Calculations on Ge in place of Al at the 180° domain wall on (11-20) in wurtzite AlN (the armchair inversion boundary, charge +1, one defect per 107 Å² of wall) with r2SCAN on r2SCAN+rVV10 geometries (remark: not checked against measurements; uncorrected for its images' field, which can attract the wall) yield an E_bind (defect–wall, positive when attractive) of -0.012 eV and an abs(E_domain 1 − E_domain 2) of the defect of 0.000 eV.
With LDA on r2SCAN+rVV10 geometries, we obtain for Y substituting for Hf at the 180° domain wall on (010) in ferroelectric orthorhombic (Pca2_1) HfO2 (same tetragonal distortion in both domains, no polar-layer offset, q = -1, defect at nonpolar parent coordinates (0, 0, 0), 53 Å² of DW per defect) (remark: not checked against measurements; uncorrected for its images' field, which can attract the wall) an E_bind (defect–wall, positive when attractive) of 0.029 eV and an abs(E_domain 1 − E_domain 2) of the defect of 0.002 eV.
Calculations on Sc in place of Al paired with O in place of N at the 180° domain wall on (10-10) in wurtzite AlN (the zigzag inversion boundary IDB*, charge +1, defect at (0.333, 0.667, 0) and (-0.333, 0.333, 0) of the non-polar parent's cell, one defect per 93 Å² of wall) with r2SCAN+rVV10 (remark: not checked against measurements; uncorrected for its images' field, which can attract the wall) yield an E_bind (defect–wall, positive when attractive) of 0.206 eV and an abs(E_domain 1 − E_domain 2) of the defect of 0.000 eV.
Calculations on an interstitial O at the 180° domain wall on (010) in polar orthorhombic (Pca21) Hf0.5Zr0.5O2 (cations ordered in alternating (001) layers, Pbca-type wall reversing the tetragonal pattern but keeping polar-layer registry, q = -2 defect on the (0.5, 0, 1) site of the paraelectric parent cell, one per 53 Å² of wall) with LDA on r2SCAN+rVV10 geometries (remark: not checked against measurements; the defect partly reverses its neighbours; the defect changes its form as the wall passes; a layer can be half reversed, so the wall's places are only nominal; the extra O can hold its layer partly reversed; uncorrected for its images' field, which can attract the wall) yield an E_bind (defect–wall, positive when attractive) of 0.020 eV.
With LDA on r2SCAN+rVV10 geometries, we obtain for Y substituting for Al at the 180° domain wall on (21-30) in wurtzite AlN (+4% biaxial basal-plane strain, IDB* whose step shifts kinks spaced 2½ cells apart, defect in charge state 0, 83 Å² of boundary per defect) (remark: not checked against measurements) an E_bind (defect–wall, positive when attractive) of 0.198 eV and an abs(E_domain 1 − E_domain 2) of the defect of 0.001 eV.
Calculations on paired Y_Hf and V_O at the 180° DW on (010) in o-Hf0.5Zr0.5O2 (Pca2_1) (tetragonal displacement pattern kept, polar layers unshifted, cations ordered on alternate (001) planes, +1 charge state, defect at (x, y, z) = (0, 0, 0) and (-0.25, -0.25, 0.25) of the nonpolar parent cell, 3-fold O site, areal defect density 1/(53 Å²) on the wall) with LDA on r2SCAN+rVV10 geometries (remark: not checked against measurements; the wall slides freely from some places; uncorrected for its images' field, which can attract the wall) yield an E_bind (defect–wall, positive when attractive) of 1.315 eV.
Calculations on Al in place of Hf at the 180° domain wall on (110) in polar orthorhombic (Pca21) Hf0.5Zr0.5O2 (with the tetragonal pattern reversed and the polar layers in register, cations ordered in planes that alternate along c, charge -1, defect at (0, 0, 0) of the non-polar parent's cell, one defect per 74 Å² of wall) with LDA on r2SCAN+rVV10 geometries (remark: not checked against measurements; uncorrected for its images' field, which can attract the wall) yield an E_bind (defect–wall, positive when attractive) of 0.072 eV and an abs(E_domain 1 − E_domain 2) of the defect of 0.000 eV.
Calculations on N in place of O at the 180° domain wall on (010) in polar orthorhombic (Pca21) HfO2 (with the tetragonal pattern kept and the polar layers in register, charge -1, defect at (0.25, 0.75, 0.25) of the non-polar parent's cell, 3-fold O site, one defect per 106 Å² of wall) with r2SCAN on r2SCAN+rVV10 geometries (remark: not checked against measurements; uncorrected for its images' field, which can attract the wall) yield an E_bind (defect–wall, positive when attractive) of 0.129 eV and an abs(E_domain 1 − E_domain 2) of the defect of 0.003 eV.
With HSE06 on r2SCAN+rVV10 geometries, we obtain for H⁺ attached to O at the 180° (100) DW in polar o-phase ZrO2 (Pca2_1) (with the tetragonal pattern reversed and the polar layers in register, charge +1, defect at (0.25, 0.75, 0.25) of the non-polar parent's cell, 3-fold O site, one defect per 51 Å² of wall) (remark: not checked against measurements; uncorrected for its images' field, which can attract the wall) an E_bind (defect–wall, positive when attractive) of 0.350 eV and an abs(E_domain 1 − E_domain 2) of the defect of 0.004 eV.
With r2SCAN+rVV10, we obtain for W substituting for Hf at the 180° domain wall on (100) in ferroelectric orthorhombic (Pca2_1) Hf0.5Zr0.5O2 (with the tetragonal pattern reversed and the polar layers in register, cations ordered in planes that alternate along c, charge +2, defect at (0, 0, 0) of the non-polar parent's cell, one defect per 51 Å² of wall) (remark: not checked against measurements; uncorrected for its images' field, which can attract the wall) an E_bind (defect–wall, positive when attractive) of 0.164 eV and an abs(E_domain 1 − E_domain 2) of the defect of 0.005 eV.
With HSE06 on r2SCAN+rVV10 geometries, we obtain for Li substituting for Al at the 180° domain wall on (11-20) in wurtzite AlN (armchair IDB, charge state q = -2, defect coverage of 1 per 107 Å² of domain wall) (remark: not checked against measurements; uncorrected for its images' field, which can attract the wall) an E_bind (defect–wall, positive when attractive) of 0.122 eV and an abs(E_domain 1 − E_domain 2) of the defect of 0.000 eV.
Calculations on B substituting for Al at the 180° domain wall on (21-30) in wurtzite AlN (+2% biaxial basal-plane strain, IDB* whose step shifts kinks spaced 2½ cells apart, defect in charge state 0, 82 Å² of boundary per defect) with r2SCAN on r2SCAN+rVV10 geometries (remark: not checked against measurements) yield an E_bind (defect–wall, positive when attractive) of 0.153 eV and an abs(E_domain 1 − E_domain 2) of the defect of 0.000 eV.